First-principles data

formula  symmetry  system  functional  cell volume per atom [Å³ per atom]
WTiAl10  P312  uniaxially strained by -3% along [0001]  PBEsol  15